DFT results

When the aqueous-phase reaction of F⁻ with Si(SiH3)3-SiH3 (Si cluster model) that breaks the Si-Si bond (extra explicit H2O: 3, etchant: 1 mol/L, pathway: direct, no adduct) is calculated with PBE0-D3(BJ)/SMD//B3LYP-D4 (remark: this method missed its lab check), the effective activation Gibbs energy at 25 °C (maximum rise above the lowest preceding minimum, reactants included) is 137.7 kJ mol⁻¹ and the lg(k/s⁻¹) per bond from Eyring theory at 25 °C and c(etchant) = 1 mol/L is -11.3. We ran LAK on r²SCAN geometries on an O atom (bonded to 4 Zn at 1.92 to 2.03 Å) in amorphous InGaZnO_x (In/Ga/Zn molar ratio 5/1/3) (quenched sample no. 4, free of defects) (remark: such values missed their lab check; a learned potential made the glass) and found that its ¹⁷O quadrupolar coupling constant C_Q is 1.60 MHz.